Mn5Ge3 (P6_3/mcm)
functional: r2SCAN meta-GGA
net magnetic moment: 1.92 μB/atom
measured: saturation moment per atom 1.56 μB (D8_8, 0 K)

KZn2Po2 (P-1)
functional: r2SCAN meta-GGA
net magnetic moment: 0.00 μB/atom